First-principles data

Task: estimate the r2SCAN result for a neutral Te-on-Se antisite defect (site 2 of 4) in a sheet of Hf$_2$PtSe$_4$Te$_2$ (27-atom cell, from the pure elements).
Answer: defect formation enthalpy ΔH$_f$ 0.72 eV

Q: What does PET-OMAD-S (machine-learned potential) give for a neutral Nb vacancy in NbSi (P2$_1$3) (32-atom cell, Si-rich)?
A: The defect formation enthalpy ΔH$_f$ is 2.31 eV.

Task: estimate the LDA result for a neutral Cu-on-As antisite defect (4-fold site) in Ca$_3$Cu$_2$Ni$_2$As$_4$ (P$\bar{3}$m1) (33-atom cell, from the pure elements) (remark: doubtful: it includes the strain energy of another functional's geometry).
Answer: defect formation enthalpy ΔH$_f$ 2.65 eV

Q: What does PBEsol give for a neutral Te vacancy (site 3 of 5) in CdHg5STe5 (Cm) (36-atom cell, from the pure elements)?
A: The defect formation enthalpy ΔH$_f$ is 1.58 eV.

Task: estimate the MACE-MPA-0 (machine-learned potential) result for a neutral Y vacancy (next to 2 As, 3 Bi and 1 Sb) in Y6As2SbBi3 (P-1) (36-atom cell, from the pure elements).
Answer: defect formation enthalpy ΔH$_f$ 3.86 eV

Q: What does HSE06 give for a neutral Bi vacancy (next to 8 Bi and 4 La) in CaLaBi$_6$ (P4/mmm) (32-atom cell, from the pure elements) (remark: doubtful: it includes the strain energy of another functional's geometry)?
A: The defect formation enthalpy ΔH$_f$ is 0.62 eV.

Q: What does HSE06 give for a neutral Sb vacancy (site 1 of 3) in Al4PSb3 (R3m) (32-atom cell, from the pure elements) (remark: doubtful: it includes the strain energy of another functional's geometry)?
A: The defect formation enthalpy ΔH$_f$ is 3.85 eV.

Q: What does r2SCAN+D3(BJ) give for a neutral C-on-S antisite defect in Hf$_8$C$_3$N$_3$S$_2$ (P$\bar{3}$m1) (48-atom cell, from the pure elements) (remark: doubtful)?
A: The defect formation enthalpy ΔH$_f$ is 2.12 eV.

Task: estimate the HSE06 result for a neutral Sc vacancy (site 3 of 6) in MgSc3N (P1) (30-atom cell, from the pure elements) (remark: doubtful: it includes the strain energy of another functional's geometry).
Answer: defect formation enthalpy ΔH$_f$ 1.60 eV

Task: estimate the PET-OMAD-S (machine-learned potential) result for the neutral H interstitial in Mg$_2$Hf$_2$Ti (I4/mmm) (25-atom cell, from the pure elements).
Answer: defect formation enthalpy ΔH$_f$ -0.71 eV

Q: What does PBEsol give for a neutral Zr vacancy (site 1 of 2) in Hf$_3$Zr$_4$N$_7$ (R3) (28-atom cell, from the pure elements) (remark: doubtful)?
A: The defect formation enthalpy ΔH$_f$ is 2.69 eV.

Q: What does PBEsol give for a neutral Se-on-Sn antisite defect (site 2 of 3) in Sn$_3$Ge$_5$Se$_3$Te$_5$ (Pm) (32-atom cell, from the pure elements)?
A: The defect formation enthalpy ΔH$_f$ is 0.96 eV.

Task: estimate the PBEsol result for a neutral O vacancy (site 3 of 3) in ScGeNbO$_6$ (P4$_2$nm) (36-atom cell, from the pure elements).
Answer: defect formation enthalpy ΔH$_f$ 4.54 eV

Task: estimate the BEEF-vdW result for a neutral Ni-on-Al antisite (next to 6 Al, 4 Co, 2 Ni and 2 Ru) in Ru2Co3NiAl6 (Pmmm) (24-atom cell, from the pure elements) (remark: doubtful: it includes the strain energy of another functional's geometry).
Answer: defect formation enthalpy ΔH$_f$ 1.67 eV

Task: estimate the HSE06 result for a neutral Ag-on-As antisite (site 2 of 2) in Ba8AgAs5 (I-4) (28-atom cell, from the pure elements) (remark: doubtful: it includes the strain energy of another functional's geometry).
Answer: defect formation enthalpy ΔH$_f$ 3.14 eV

Task: estimate the HSE06 result for a neutral Y vacancy in YCoSi (P4/nmm) (24-atom cell, from the pure elements) (remark: doubtful: it includes the strain energy of another functional's geometry).
Answer: defect formation enthalpy ΔH$_f$ 3.48 eV

Task: estimate the HSE06 result for a neutral F self-interstitial in NaSnGaF$_6$ (P312) (27-atom cell, from the pure elements).
Answer: defect formation enthalpy ΔH$_f$ -1.15 eV

Q: What does PET-OMat-S (machine-learned potential) give for a neutral Hf self-interstitial in Mg$_3$Hf$_3$Zr (P6$_3$/m) (28-atom cell, from the pure elements)?
A: The defect formation enthalpy ΔH$_f$ is 2.36 eV.

Task: estimate the r2SCAN+SOC result for a neutral Ga vacancy (10-fold site) in Mg$_6$Ga$_5$N (R$\bar{3}$c) (24-atom cell, from the pure elements) (remark: doubtful: it includes the strain energy of another functional's geometry).
Answer: defect formation enthalpy ΔH$_f$ 0.61 eV

Q: What does PBEsol give for a neutral Se vacancy in Pd$_2$SnSe$_3$ (P$\bar{3}$) (36-atom cell, from the pure elements)?
A: The defect formation enthalpy ΔH$_f$ is 1.55 eV.

Task: estimate the SevenNet-l3i5 (machine-learned potential) result for the neutral H interstitial in BaRh$_2$B$_2$ (I4/mmm) (25-atom cell, from the pure elements).
Answer: defect formation enthalpy ΔH$_f$ -0.33 eV

Q: What does HSE06 give for a neutral P vacancy (site 5 of 5) in Ta$_3$Nb$_5$P$_8$ (P1) (32-atom cell, from the pure elements) (remark: doubtful: it includes the strain energy of another functional's geometry)?
A: The defect formation enthalpy ΔH$_f$ is 4.78 eV.

Q: What does GAM give for a neutral Ta vacancy in TaNb$_7$ (I4/mmm) (32-atom cell, Ta-rich) (remark: doubtful: it includes the strain energy of another functional's geometry)?
A: The defect formation enthalpy ΔH$_f$ is 4.46 eV.

Task: estimate the HSE06 result for a neutral Zr vacancy in ZrTiGeSi$_3$ (C222$_1$) (36-atom cell, from the pure elements) (remark: doubtful: it includes the strain energy of another functional's geometry).
Answer: defect formation enthalpy ΔH$_f$ 4.29 eV